We ran HSE06 hybrid DFT on BaCaZnBiAs in Cmc21 (remark: doubtful: it includes the strain energy of another functional's geometry) and found that its mixing energy relative to BaCaZnBi2 and BaCaZnAs2 in the Cmc21 structure is 23.1 meV/atom.